Computed values

a PtSe2-supported PtSSe layer (S-Pt-Se bottom to top) in AbC CbA registry (anion positions in capital letters, lowest plane first, strained to remove the lattice mismatch) was studied in DFT (LDA) (remark: not checked against measurements), where its energy difference relative to the AbC AcB stacking configuration equals 132.07 meV per unit cell, its interlayer separation measured between the facing planes of atoms equals 3.636 Å and its change in electrostatic potential from the bottom vacuum to the top vacuum equals 558.0 mV.